DFT results

| Compound | Symmetry | Case | Theory | Remark | Result |
|---|---|---|---|---|---|
| free-standing monolayer h-BN with a four-atom hole (one N and its three neighbours) whose 6 rim atoms are O-substituted, plus one adsorbed Mn atom | - | - | HSE06+rVV10 on r2SCAN+rVV10 geometries | the same calculation in r2SCAN+rVV10 missed its lab check | binding energy at the global-minimum site with respect to the free atom, positive if bound 0.26 eV; energy at the most stable site relative to an adatom on the pristine sheet -0.07 eV |
| single rhodium adatom on suspended monolayer ZrS2 (1T polytype) without defects | - | - | HSE06+rVV10 on r2SCAN+rVV10 geometries | the same calculation in r2SCAN+rVV10 missed its lab check | binding energy at the global-minimum site with respect to the free atom, positive if bound 4.22 eV |
| free-standing defect-free h-BN monolayer with one Mo adatom, at 4% biaxial tensile strain | - | - | rev-vdW-DF2 on r2SCAN+rVV10 geometries | the same calculation in r2SCAN+rVV10 missed its lab check | binding energy at the global-minimum site with respect to the free atom, positive if bound 0.28 eV; saddle-point energy for permeation relative to the free atom 3.47 eV |
| single ruthenium adatom on suspended monolayer PtSe2 (1T polytype) without defects | - | - | r2SCAN+rVV10 | this method missed its lab check; may not be converged | binding energy at the global-minimum site with respect to the free atom, positive if bound 3.77 eV; saddle-point energy for permeation relative to the free atom -2.51 eV; energy of the Ru atom at its global minimum site, bulk Ru as reference 2.91 eV; E_f of the penetration transition state (μ_Ru = bulk Ru) 4.16 eV |
| one Ti atom on freestanding single-layer h-BN with an isolated B monovacancy | - | - | HSE06+rVV10 on r2SCAN+rVV10 geometries | the same calculation in r2SCAN+rVV10 missed its lab check | binding energy at the global-minimum site with respect to the free atom, positive if bound 11.55 eV; saddle-point energy for permeation relative to the free atom -10.28 eV; energy at the most stable site relative to an adatom on the pristine sheet -10.85 eV; energy at the top of the pass-through path measured from the adatom state on the pristine monolayer -9.58 eV |
| one Cr atom on free-standing monolayer 1T-SnS2 with one S vacancy in the upper face | - | - | r2SCAN+rVV10 | this method missed its lab check; a lower state that displaces an atom of the sheet isn't counted | binding energy at the global-minimum site with respect to the free atom, positive if bound 4.21 eV; energy of the Cr atom at its global minimum site, bulk Cr as reference -0.46 eV; energy at the most stable site relative to an adatom on the pristine sheet -1.01 eV |
| one Nb atom on a free-standing 1H-MoS2 sheet with an isolated Mo vacancy | - | - | RPBE on r2SCAN+rVV10 geometries | the same calculation in r2SCAN+rVV10 missed its lab check | binding energy at the global-minimum site with respect to the free atom, positive if bound 13.52 eV; energy at the most stable site relative to an adatom on the pristine sheet -11.36 eV |
| Cu | Fm-3m | interstitial B paired with interstitial C, 108-site supercell, B–C distance 2.87 Å, 2 shared host neighbors, B coordinated by 6 Cu and C by 6 Cu | RPBE on rescaled r2SCAN geometries | not checked against measurements; the lone B has another site of nearly the same energy | E_bind (> 0 attractive, < 0 repulsive) -0.191 eV |